Calculated properties

formula & space group & case & theory & remark & substitution energy E$_{sub}$ [eV] \\
\hline
ScTiAl6 & P4/mmm & Si substituting for Al (next to 8 Al, 2 Sc and 2 Ti), 1 in 24 & PBEsol & - & 0.23 \\
Au1 Sc4 Zn3 & P4/mmm & substitutional magnesium on the zinc site (site 3 of 3), 1 out of 12 & PET-MAD-S 1.6 (machine-learned potential) & - & 0.83 \\
B2 K2 O6 Zr1 & R$\bar{3}$m & substitutional cesium on the potassium site, 1 out of 8 & PBEsol & - & 0.43 \\
A15 triniobium aluminide & - & substitutional lead on the niobium site, 1 out of 24 & r²SCAN & - & 0.48 \\
cubic strontium ferrate(IV) & - & substitutional barium on the strontium site, 1 out of 7 & PBEsol & - & 0.46 \\
ordered Hg$_{0.25}$Zn$_{0.75}$S$_{0.625}$Se$_{0.375}$ & P3m1 & substitutional tellurium on the sulfur site (site 4 of 5), 1 out of 15 & r²SCAN & - & 0.95 \\
B1 Pt2 Y1 & P3$_{2}$12 & substitutional palladium on the platinum site, 1 out of 18 & r2SCAN+rVV10 & - & 0.55 \\
orthorhombic copper zinc silicon selenide & - & substitutional antimony on the copper site, 1 out of 8 & r2SCAN+SOC & doubtful: it includes the strain energy of another functional's geometry & 2.73 \\
Ag2 As1 Cu1 O4 & P1 & substitutional potassium on the silver site (8-fold site), 1 out of 10 & AM05 & doubtful: it includes the strain energy of another functional's geometry & -3.10 \\
Al2 La1 Y1 & Fm$\bar{3}$m & substitutional lead on the aluminum site, 1 out of 16 & PBEsol & doubtful & -0.08 \\
Al1 As3 Ga2 & R3 & substitutional germanium on the aluminum site (site 1 of 2), 1 out of 8 & r²SCAN & doubtful & 2.05 \\
ferric titanate & C2/c & substitutional tantalum on the titanium site, 1 out of 4 & r²SCAN & - & 0.58 \\